Calculated properties

tetragonal WNi₄ [No. 87] by PBEsol (remark: not checked against measurements) -> square of the intraband plasma energy along the a axis 8.39 eV², squared Drude plasma frequency (ħω_p)² along c 15.0 eV²